DFT results

| compound | case | theory | remark | result |
|---|---|---|---|---|
| polar Pca2_1 Hf$_{0.5}$Zr$_{0.5}$O$_2$(001) slab between the (110) faces of two molybdenum electrodes shorted together | 8 cation planes thick, ordered alloy, bcc Mo strained to fit the film, abrupt single-domain model, polarization counted from cubic fluorite, polarized from bottom to top, with one added O atom between cation planes 6 and 7 from the bottom, one per 79 Å², neutral cell, planes counted from the interface that the polarization points away from | r2SCAN+rVV10 | not checked against measurements | density of states at the Fermi level in cation plane 7 0.0069 per eV per cation; density of states at the Fermi level in cation plane 8 0.15 per eV per cation |
| tetragonal PbZr$_{0.5}$Ti$_{0.5}$O$_3$(001) thin film (space group P4mm) with nickel (001) top and bottom electrodes shorted together | 16 cation planes thick, ending in (Zr,Ti)O2 below and PbO above, ordered alloy, fcc Ni strained to fit the film, single domain, polarized toward the top interface, planes counted from the interface that the polarization points away from | r2SCAN+rVV10 | not checked against measurements | density of states at the Fermi level in cation plane 7 1.7e-06 per eV per cation; density of states at the Fermi level in cation plane 8 6.3e-07 per eV per cation; density of states at the Fermi level in cation plane 9 1e-06 per eV per cation; density of states at the Fermi level in cation plane 10 5.2e-06 per eV per cation; density of states at the Fermi level in cation plane 11 2.1e-05 per eV per cation; density of states at the Fermi level in cation plane 12 8.8e-05 per eV per cation |